Calculated properties

Formula & Space group & Case & Functional & Remark & Result & experiment \\
\hline
InAlTe3 & P21/c & - & HSE03 & - & calculated energy gap 1.26 eV & - \\
NbPt2 & Immm & indium dopant on a platinum site (In_Pt), 1 out of 18 & DFT (PBEsol) & doubtful & energy of substitution 1.00 eV & - \\
Hf2CuIn & I4/mmm & - & DFT (PBEsol) & - & D(E) averaged from about 0.2 eV below to about 0.2 eV above EF 0.678 states/eV per atom; VRH shear modulus G 59.22 GPa; E_VRH 153.1 GPa; second-order elastic constant C11 181.4 GPa; second-order elastic constant C12 80.85 GPa; second-order elastic constant C13 102.8 GPa & - \\
Sc6Ru5Sn & C2/m & W substituting for Sc (9-fold site), 1 in 12 & DFT (r2SCAN) & - & D(E) averaged from about 0.4 eV below to about 0.4 eV above EF 0.395 states/eV per atom & - \\
ordered Hg0.125Zn0.875S & Cm & neutral copper in an interstitial position (Cu_i), 32-atom simulation cell & DFT (r2SCAN) & - & calculated largest energy gap near the Fermi level 1.117 eV; calculated E_LUMO − E_HOMO 0.000 eV & - \\
barium stannate (BaSnO3) & Pnma & - & r²SCANh & - & calculated energy gap 3.72 eV & BaSnO3 (cubic): band gap = 2.95 eV (single crystal, indirect, undoped, optical absorption) \\
W3Mo & P4/mmm & neutral Mo-on-W antisite (next to 4 Mo and 4 W), 32-atom cell, W-rich & DFT (r2SCAN) & - & energy of formation 0.03 eV & - \\
Rh2Ga5 & P-1 & neutral gallium antisite on the rhodium site (Ga_Rh), rhodium-rich, 28 atoms/cell & hybrid DFT (HSE06) & doubtful: it includes the strain energy of another functional's geometry & energy of formation 4.30 eV & - \\
aluminum (Al) & I4/mmm & indium on a lattice site (In_Al), 1 out of 36 & DFT (PBEsol) & - & D(E) averaged from about 0.4 eV below to about 0.4 eV above EF 0.390 states/eV per atom & - \\
SbAs3Se8 & Cm & - & rev-vdW-DF2 & - & direction-averaged hole mass mh (harmonic mean) 0.208 m₀; ΔE_mix vs. C2/m AsSe2 and C2/m SbSe2 7.389 meV atom⁻¹ & - \\
YHBrI & P6_3mc & nanosheet, 1L & HSE06+D3 & doubtful & ionization energy 6.72 eV & - \\
MnFe3PtNi3 & Imm2 & - & MACE-MPA-0 (machine-learned potential) & - & frequency of the lowest Γ-point optical mode (negative values denote imaginary frequencies) 106.8 cm^-1 & - \\
L12 NbRu3 & Pm-3m & Zr substituting for Ru, 1 in 24 & DFT (r2SCAN) & doubtful & energy of substitution 0.19 eV & - \\
BeHfSi & P6_3/mmc & (11-20) face, film 9.2 angstroms in thickness & DFT (LDA) & doubtful: it includes the strain energy of another functional's geometry & surface energy 2.64 J m-2 & - \\
Ba2SrMg & P4mm & (110) face, film 9.0 angstroms in thickness & DFT (r2SCAN) & - & work function 2.42 eV & - \\
Pt7Cu4 & P-1 & (010) face, film 9.2 angstroms in thickness & rMS-RPBEl & - & D(E) averaged from about 0.2 eV below to about 0.2 eV above EF 1.015 states/eV per atom & - \\
Heusler TiCo2Al & - & (110) face, film 8.1 angstroms in thickness & WC & doubtful: it includes the strain energy of another functional's geometry & surface energy 2.48 J m-2 & - \\
HfV2H4 & I41/a & Ni substituting for V, 25% Ni & WC & - & D(E) averaged from about 0.4 eV below to about 0.4 eV above EF 0.467 states/eV per atom & - \\
Cu2Ni3Sn2 & Cm & - & MACE-MPA-0 (machine-learned potential) & - & VRH shear modulus G 17.11 GPa; E_VRH 48.27 GPa; isotropic Poisson ratio (VRH) 0.410; longitudinal wave speed cL in a polycrystal 3.703 km s⁻¹; isotropic aggregate VS 1.443 km s⁻¹; Debye temperature (elastic) 194.9 K & - \\
Zn2MnPN4 & Fmm2 & germanium dopant on a phosphorus site (Ge_P), 1 out of 4 & DFT (PBEsol) & doubtful & net spin magnetisation per cell 0.099 μB; largest local spin magnetic moment μ_spin 3.214 μB & - \\
aluminum vanadate (AlVO4) & Pnc2 & neutral aluminum antisite on the vanadium site (Al_V), 24-atom simulation cell & hybrid DFT (HSE06) & - & mean outward relaxation of the nearest neighbours around the defect 0.081 Å; largest displacement of a host atom 0.143 Å & - \\
Ti3Fe5RuSi3 & Imm2 & - & rev-vdW-DF2 & - & ΔE_mix vs. Fm-3m TiFe2Si and Fm-3m TiRu2Si 20.11 meV atom⁻¹ & - \\
PbCdBr2I2 & C2/m & sheet, 3 layers & r²SCAN+D3(BJ) & doubtful & electron effective mass m* 1.39 m₀ & - \\
MgPt2 & I41/amd & Al substituting for Mg, 1 in 8 & DFT (r2SCAN) & - & lattice constant a 3.912 Å; unit-cell parameter c 23.95 Å; mean dopant-site bond length (CN = 12) 2.781 Å; ΔV/V (per-atom volumes) -0.637 % & - \\
UCo & I213 & (110) surface, 4.4 Å film & SOGGA & doubtful & magnetization M 0.49 Bohr magnetons per atom & - \\
rhombohedral lanthanum gallate & R-3c & tungsten dopant on a gallium site (W_Ga), 1 out of 8 & DFT (r2SCAN) & - & lattice constant a 5.571 Å; unit-cell parameter c 13.37 Å; mean dopant-site bond length (CN = 6) 2.077 Å; ΔV/V (per-atom volumes) 1.589 % & - \\
Ni2InSn2 & - & (100) film, about 9 Å thick ({100} on the underlying tetragonal axes) & DFT (PBEsol) & - & D(E) averaged from about 0.2 eV below to about 0.2 eV above EF 0.456 states/eV per atom & - \\
CdCl2-type cobalt chloride & - & nanosheet, 2-layer stack & r²SCAN+SOC & - & conduction band minimum below the vacuum level 5.40 eV & - \\
CaMgZnGe2 & F222 & - & hybrid DFT (HSE06) & - & D(E) averaged from about 0.4 eV below to about 0.4 eV above EF 0.252 states/eV per atom & - \\
Ba4Au3Al & Pmm2 & neutral O interstitial, 32-atom cell & hybrid DFT (HSE06) & - & D(E) averaged from about 0.4 eV below to about 0.4 eV above EF 0.606 states/eV per atom & - \\
In7Te10 & R32 & sulfur dopant on a tellurium site (S_Te) (site 2 of 5), 1 out of 20 & hybrid DFT (HSE06) & - & calculated largest energy gap near the Fermi level 1.679 eV; calculated E_LUMO − E_HOMO 1.679 eV & - \\
IrIn2O6 & Pnnm & neutral fluorine in an interstitial position (F_i), 36-atom simulation cell & SOGGA & - & D(E) averaged from about 0.4 eV below to about 0.4 eV above EF 0.526 states/eV per atom & - \\